Calculations on a dilute solid solution of antimony in silver held at 220 °C and −0.8 GPa with our DFT code (LDA) (remark: positive pressure is hydrostatic tension) yield a solute-vacancy binding energy of 0.403 eV, an exchange barrier of 0.549 eV, a solute's relaxation volume of 7.70 Å³ and a log10 of the solute's D in cm²/s of -18.91.
With our DFT code (PBEsol), we obtain for Al2O3: α-Al2O3 with 1 C, 2 O and 2 H added, and 1 Al removed, in charge state −1, structure befdd2 an energy from the start of -2.45 eV.
Calculations on as-grown Si:B (B concentration 10^17.9 cm⁻³, growth at 1200 °C) with our DFT code (r2SCAN) yield a log10 of the holes per cm³ of 17.85, an acceptor level of 0.0274 eV, a log10 of the solubility per cm³ of 20.15 and a supersaturation of -0.829 eV.
Calculations on Ac2RuGa (Amm2) with r2SCAN+rVV10 yield a net magnetic moment of 0.00 μB/atom.
With HSE06, with the vacuum from r2SCAN, we obtain for rhombohedral CuAuSc2O4(10-14) surface (No. 166) an ionisation energy by HSE06 at the most stable face of 5.25 eV and an electron affinity by HSE06 of 2.15 eV.
Calculations on Si3As2 (C2/m) with hybrid DFT (HSE06) yield a calculated band gap of 0.47 eV.
Calculations on Si: the Si(001) surface with 1 P and 2 H added, and 2 Si removed, structure 76574b with our DFT code (PBEsol) yield an energy from the start of -0.29 eV.
Calculations on Cr3Si-type Nb3Os with DFT (r2SCAN) yield a density of 11.42 g/cm³, an energy above competing phases of -60 meV/atom, a cohesive energy of 7.16 eV/atom and a states at Fermi level of 0.65 per eV per atom. In experiments on it, the density is 11.59 g/cm³.
With our DFT code (LDA), we obtain for ⅔ CN + ⅓ As on the C face of 3C-SiC(111) at −0.5% strain a grafting energy of 0.194 eV per site, an ionisation potential of 10.0 eV and an electron affinity of 8.72 eV.
Calculations on tetragonal Er2MgNi2(110) surface (No. 127) with RPBE yield an adsorption energy of N by RPBE of -1.06 eV.
Calculations on monoclinic La2C2Cl (No. 15) with r2SCAN+rVV10 yield a net magnetic moment of 0.00 μB/atom.
Calculations on orthorhombic PrRu2B2(111) surface (No. 70) with RPBE (remark: on (111), nearest to B and Ru) yield a barrier to splitting gaseous N2 in RPBE of 0.68 eV, a barrier to splitting adsorbed N2 in RPBE of 1.54 eV, a transition-state energy for splitting N2 in RPBE of 0.68 eV and an energy of N2's fragments side by side in RPBE of -0.39 eV.
Calculations on monoclinic SrCrO4 (No. 11) (NSP calculation) with r2SCAN+rVV10 yield a density of 3.95 g/cm³ and a cohesive energy of 5.39 eV/atom. As measured, SrCrO4 (monoclinic, P21/c) has a density of 3.895 g/cm³ (288 K).
Calculations on trigonal Cs2LiCoH6 (No. 164) with DFT (r2SCAN) yield a volume of 15.5 Å³/atom.
Calculations on GdCo3 (C2/m) with DFT (r2SCAN) yield a volume of 14.9 Å³/atom.
With DFT (r2SCAN), we obtain for zinc-blende ZnS (No. 216) a density of 4.13 g/cm³, an energy above competing phases of -599 meV/atom and a cohesive energy of 3.19 eV/atom. When it is measured, the density is 4080 kg/m³ (polycrystal, standard CVD) and the cohesive energy is 3.17 eV per atom (sphalerite).
With hybrid DFT (HSE06), we obtain for tetragonal Cs2Zn5O6 (No. 115) a calculated band gap of 2.84 eV.
Calculations on rhombohedral LiSbF6 (No. 148) with DFT (r2SCAN) yield a net magnetic moment of 0.00 μB/atom.
Calculations on tetragonal Re5Ga4Si6 (No. 85) with DFT (r2SCAN) yield a net magnetic moment of 0.00 μB/atom.
Calculations on 4H-SiC with aluminum and germanium doping concentrations of 10^18.3 and 10^19 cm^-3, respectively, grown at 1350 °C, an anion share of 1 and a hydrogen pressure of 10^−1 bar with our DFT code (r2SCAN) (remark: hydrogen from H2 or its compound with the anion, whichever gives it the lower chemical potential) yield a log10 of the holes per cm³ of 17.67, an acceptor level of 0.160 eV and a supersaturation of -0.384 eV.
With PET-OMAD, by classical dynamics, we obtain for rhombohedral Cu4Zn2Sc2S7 (No. 160) (element: Cu, temperature: 600, vacancies: 0) an activation energy of Cu's diffusion in the perfect crystal, in dynamics under a universal potential of 0.24 eV.
Calculations on +0.4%-strained Si with Ga doping of 1 × 10¹⁵ cm⁻³ with VASP (r2SCAN) yield a binding energy of 42.0 meV and a freeze-out temperature of 79.0 K.
With DFT (r2SCAN), we obtain for orthorhombic LaRhGe(100) surface (No. 62) a surface energy of 1.00 J/m2.
Calculations on orthorhombic DyAcSi(001) surface (No. 62) with DFT (r2SCAN) yield a work function of 2.78 eV.